We ran DFT-PBE on a two-dimensional structure of HfSe$_8$Ta$_2$Zr and found that its energy of mixing from HfTaSe4 and ZrTaSe4 as such sheets is 0.018 meV/atom.